formula; symmetry; method; atomic volume [Å³ per atom]
Hf3NiRu2; P4/mmm, no. 123; PBEsol; 16.2
HfSbTi; P4/nmm, no. 129; PBEsol; 19.6
AsIn3PSb; C2221, no. 20; PBE0+SOC; 29.4
LaNi2Ag3; P6/mmm; SevenNet-l3i5 (machine-learned potential); 18.6